## K3BiAs6Se12 (P-3, trigonal), V_{As}^{×} center, 44-atom supercell, referenced to the pure elements
r²SCAN+D3(BJ) results
E_form: 1.6 eV

## TaW4Mo (P21/m, monoclinic), W_{Mo}^{×} center, 24-atom supercell, referenced to the pure elements
MACE-MPA-0 (machine-learned potential) results
E_form: 0.1 eV

## W3B (Cmcm), neutral W vacancy (11-fold site), 24-atom cell, B-rich
r2SCAN meta-GGA results
E_form: 2.8 eV

## Ti6WIr5 (Cmmm, orthorhombic), V_{Ir}^{×} center (site 1 of 3), 36-atom supercell, referenced to the pure elements
PET-OMat-S (machine-learned potential) results
E_form: 2.1 eV

## Y2HfPt3Si4 (P-4m2, tetragonal), V_{Pt}^{×} center (8-fold site), 30-atom supercell, referenced to the pure elements
r2SCAN meta-GGA results
E_form: 3.5 eV

## Ti4Nb4Si5Ge3 (Pm, monoclinic), V_{Ge}^{×} center (site 2 of 3), 32-atom supercell, referenced to the pure elements
r2SCAN meta-GGA results
E_form: 2.1 eV

## In2AlP2As (Cm, monoclinic), O_{i}^{×} center, 36-atom supercell, referenced to the pure elements
mBEEF results
remark: doubtful: it includes the strain energy of another functional's geometry
E_form: -2.6 eV

## In5NAs4 (I-4), neutral In vacancy (next to 1 N), 30-atom cell, from the pure elements
rev-vdW-DF2 results
remark: doubtful: it includes the strain energy of another functional's geometry
E_form: 3.0 eV

## Sc3Rh4Ga (R-3m, rhombohedral), V_{Sc}^{×} center (8-fold site), 32-atom supercell, referenced to the pure elements
optPBE-vdW results
remark: doubtful: it includes the strain energy of another functional's geometry
E_form: 3.1 eV

## nickel (Fm-3m, cubic), V_{Ni}^{×} center, 27-atom supercell, referenced to the pure elements
r2SCAN meta-GGA results
E_form: 1.6 eV
experimental value: Ni (fcc, Fm-3m): vacancy formation energy 1.78 eV

## Pd2AuTe6 (P-31m), neutral H interstitial, 27-atom cell, from the pure elements
DFT-LDA results
remark: doubtful: it includes the strain energy of another functional's geometry
E_form: 0.4 eV

## YZrZn4 (F-43m, cubic), V_{Zr}^{×} center, 24-atom supercell, referenced to the pure elements
r2SCAN meta-GGA results
E_form: 0.7 eV

## Sr2Pd3AuGa4 (P-4m2, tetragonal), Au_{i}^{×} center, 30-atom supercell, referenced to the pure elements
HSE06 hybrid DFT results
remark: doubtful: it includes the strain energy of another functional's geometry
E_form: 0.9 eV

## SnGe4Si9 (R3m, rhombohedral), Ge_{Si}^{×} center (site 8 of 9), 42-atom supercell, referenced to the pure elements
DFT-LDA results
remark: doubtful: it includes the strain energy of another functional's geometry
E_form: 0.0 eV

## YFePd6 (P4/mmm, tetragonal), V_{Fe}^{×} center, 32-atom supercell, referenced to the pure elements
r²SCAN+rVV10 results
E_form: 1.9 eV

## WMo4N5 (P-6m2, hexagonal), V_{Mo}^{×} center (site 1 of 2), 40-atom supercell, referenced to the pure elements
optB88-vdW results
remark: doubtful: it includes the strain energy of another functional's geometry
E_form: -0.2 eV